Computed values

With DFT-r2SCAN, we obtain for PtTlH4 (C2/c, No. 15) a calculated band-gap energy (incl. SOC) of 0.00 eV.
With r²SCAN+rVV10, we obtain for La4GeBi2 (I-42d) a calculated band-gap energy (incl. SOC) of 0.00 eV.
With DFT-r2SCAN, we obtain for MgIr3In2 (P4/mmm, No. 123) a calculated band-gap energy (incl. SOC) of 0.00 eV.
With DFT-r2SCAN, we obtain for Y2PdSn3 (Cm, No. 8) a calculated band-gap energy (incl. SOC) of 0.00 eV.
With DFT-r2SCAN, we obtain for Y3Au2In2 (Cmmm) a calculated band-gap energy (incl. SOC) of 0.00 eV.
With DFT-HSE06, we obtain for Au2PbP2 (Cmcm, No. 63) a calculated band-gap energy (incl. SOC) of 0.00 eV.
Measurements on SrPd2Bi2 (CaBe2Ge2 type, P4/nmm) find a band gap of 0 eV (a metal, no gap). With DFT-HSE06, we obtain for SrPd2Bi2 (P21/m, No. 11) a calculated band-gap energy (incl. SOC) of 0.00 eV.
Calculations on CaLaPt2P2 (P-3m1, No. 164) with DFT-r2SCAN yield a calculated band-gap energy (incl. SOC) of 0.00 eV.
With r²SCAN+rVV10, we obtain for Ni3IrTe8 (C2/m, No. 12) a calculated band-gap energy (incl. SOC) of 0.00 eV.
Calculations on Bi4MnFe3O12 (P1, No. 1) with DFT-HSE06 yield a calculated band-gap energy (incl. SOC) of 2.63 eV.
With DFT-r2SCAN, we obtain for Ba2RhIr3Sb4 (P-4m2, No. 115) a calculated band-gap energy (incl. SOC) of 0.00 eV.
With r²SCAN+rVV10, we obtain for K4Pu3SbTe8 (R-3m, No. 166) a calculated band-gap energy (incl. SOC) of 0.73 eV.
Calculations on C18H8N4Se2Te2 (P-1) with r²SCAN+rVV10 yield a calculated band-gap energy (incl. SOC) of 0.00 eV.
Calculations on Pt2Cu3Ga (C2/c, No. 15) with DFT-r2SCAN yield a calculated band-gap energy (incl. SOC) of 0.00 eV.
Experimentally, Ca2Sn (PbCl2 type, Pnma) has a band gap of 0.9 eV. Calculations on Ca2Sn (P63/mmc) with DFT-HSE06 yield a calculated band-gap energy (incl. SOC) of 0.00 eV.
With DFT-HSE06, we obtain for CuMg30NbO32 (P4/mmm, No. 123) a calculated band-gap energy (incl. SOC) of 1.76 eV.
Calculations on Mg2Ir3Ge2 (R-3m) with DFT-r2SCAN yield a calculated band-gap energy (incl. SOC) of 0.00 eV.
Calculations on YbPSe4 (P-1, No. 2) with r²SCAN+rVV10 yield a calculated band-gap energy (incl. SOC) of 0.00 eV.
With DFT-HSE06, we obtain for Rb9Au3O2 (P-3m1, No. 164) a calculated band-gap energy (incl. SOC) of 0.00 eV.
With r²SCAN+rVV10, we obtain for CsTa4S8 (R-3m, No. 166) a calculated band-gap energy (incl. SOC) of 0.00 eV.
With DFT-r2SCAN, we obtain for ordered Mg0.5Zn0.5Au (P4/mmm, No. 123) a calculated band-gap energy (incl. SOC) of 0.00 eV.
With DFT-r2SCAN, we obtain for Co6NiPt (C2/m, No. 12) a calculated band-gap energy (incl. SOC) of 0.00 eV.
With DFT-r2SCAN, we obtain for Sc3Ni2Ir (P4/mmm, No. 123) a calculated band-gap energy (incl. SOC) of 0.00 eV.
Calculations on LaNiPdSb2 (P4/nmm, No. 129) with DFT-r2SCAN yield a calculated band-gap energy (incl. SOC) of 0.00 eV.
With DFT-r2SCAN, we obtain for Ti2IrN (R-3m) a calculated band-gap energy (incl. SOC) of 0.00 eV.
With DFT-r2SCAN, we obtain for BaSr2Au6 (P6/mmm, No. 191) a calculated band-gap energy (incl. SOC) of 0.00 eV.
Calculations on Hf3Mn2In (P4/mmm, No. 123) with DFT-r2SCAN yield a calculated band-gap energy (incl. SOC) of 0.00 eV.
Calculations on Ti6PdSn2 (P-62m, No. 189) with DFT-r2SCAN yield a calculated band-gap energy (incl. SOC) of 0.00 eV.
With DFT-r2SCAN, we obtain for TlCu6O8Cl (Fm-3m) a calculated band-gap energy (incl. SOC) of 0.00 eV.
Calculations on MnPt9Sb2 (P4/mmm, No. 123) with DFT-r2SCAN yield a calculated band-gap energy (incl. SOC) of 0.00 eV.
Calculations on Ag3SiI2F6 (C2/m, No. 12) with DFT-r2SCAN yield a calculated band-gap energy (incl. SOC) of 0.00 eV.
With DFT-r2SCAN, we obtain for Th3VN6 (Cmc21, No. 36) a calculated band-gap energy (incl. SOC) of 0.00 eV.